First-principles data

theta-Al2O3 (C2/m), Mg on Al's site next to Si on Al's site, charge +1, spin 1/2, on the Al site with 4 O at a mean 1.77 Å and the Al site with 6 O at a mean 1.93 Å, about C1 symmetry, nucleus: Mg with 6 O at 1.98 to 2.12 Å, part of the defect, 2.12 Å from the atom with the most spin / r2SCAN on HSE06 geometries (remark: HSE06, which gave the structure, may spread the hole too far) / ²⁵Mg quadrupolar coupling constant CQ: 4.73 MHz / Voronoi atomic spin population ρ: -0.003 electrons
MgO (Fm-3m), Au on Mg's site, charge +2, spin 1/2, about D4h symmetry, nucleus: Mg with 6 O at 2.04 to 2.11 Å, 4.29 Å from the atom with the most spin, mean of 2 alike / DD-PBE0 on HSE06 geometries / ²⁵Mg quadrupolar coupling constant CQ: -0.73 MHz / Voronoi atomic spin population ρ: 0.010 electrons
beta-Ga2O3 (C2/m), Mg on Ga's site next to Zn on Ga's site, charge -1, spin 1/2, on the Ga site with 4 O at a mean 1.84 Å and the Ga site with 6 O at a mean 2.00 Å, about C1 symmetry, nucleus: Mg with 6 O at 2.01 to 2.14 Å, part of the defect, 2.07 Å from the atom with the most spin / DD-PBE0 on HSE06 geometries / ²⁵Mg quadrupolar coupling constant CQ: -4.11 MHz / Voronoi atomic spin population ρ: -0.004 electrons
beta-Si3N4, Mg at the Si position complexed with O at an interstitial site, charge -1, spin 1/2, about Cs symmetry, nucleus: Mg with 4 N at 1.91 to 2.22 Å and 1 O at 2.25 Å, part of the defect, 2.25 Å from the atom with the most spin / PBEsol on HSE06 geometries / ²⁵Mg quadrupolar coupling constant CQ: 25.5 MHz / Voronoi atomic spin population ρ: 0.011 electrons
diamond (C), Mg at a substitutional site complexed with H at an interstitial site, charge 0, spin 1/2, about Cs symmetry, nucleus: Mg with 1 H at 1.56 Å and 10 C at 1.80 to 2.49 Å, part of the defect, 1.8 Å from the atom with the most spin / HSE06 hybrid DFT (remark: the sign means little, as η is near 1) / ²⁵Mg quadrupolar coupling constant CQ: -29.9 MHz / ηQ: 0.95
bixbyite In2O3, Ge at the In position complexed with Mg at the In position, charge +1, spin 1/2, on the In site with 6 O at a mean 2.18 Å and the In site with 6 O at a mean 2.19 Å, about C1 symmetry, nucleus: Mg with 6 O at 2.09 to 2.28 Å, part of the defect, 2.12 Å from the atom with the most spin / PBEsol on HSE06 geometries (remark: a lower, rearranged state exists) / ²⁵Mg quadrupolar coupling constant CQ: 5.75 MHz / Voronoi atomic spin population ρ: -0.005 electrons
cubic BN, Mg at the B position complexed with H at an interstitial site, charge -1, spin 1/2, about C3v symmetry, nucleus: Mg with 1 H at 1.67 Å and 4 N at 1.80 to 1.85 Å, part of the defect, 1.67 Å from the atom with the most spin / r2SCAN on HSE06 geometries (remark: this charge is never the stable one) / ²⁵Mg quadrupolar coupling constant CQ: -11.7 MHz / Voronoi atomic spin population ρ: 0.015 electrons
4H-SiC (#186), Mg at the Si position complexed with Ti at the Si position, 4H polytype, charge 0, spin 1, on the quasi-cubic site of Si and the quasi-cubic site of Si, about C1 symmetry, nucleus: Mg with 4 C at 2.04 to 2.14 Å, part of the defect, 2.14 Å from the atom with the most spin / PBEsol on HSE06 geometries (remark: the ground state is unsure) / ²⁵Mg quadrupolar coupling constant CQ: -9.89 MHz / Voronoi atomic spin population ρ: 0.083 electrons
wurtzite GaN (P63mc), Be on Ga's site next to Mg on Ga's site, charge -1, spin 1/2, about C1 symmetry, nucleus: Mg with 4 N at 2.01 to 2.21 Å, part of the defect, 2.21 Å from the atom with the most spin / PBEsol on HSE06 geometries / ²⁵Mg quadrupolar coupling constant CQ: 10.6 MHz / Voronoi atomic spin population ρ: 0.020 electrons
wurtzite AlN, Mg at the Al position complexed with a vacancy on the Al sublattice, charge -1, spin 3/2, about Cs symmetry, nucleus: Mg with 4 N at 2.00 to 2.03 Å, part of the defect, 2.02 Å from the atom with the most spin / DD-PBE0 on HSE06 geometries (remark: the sign means little, as η is near 1) / ²⁵Mg quadrupolar coupling constant CQ: -3.79 MHz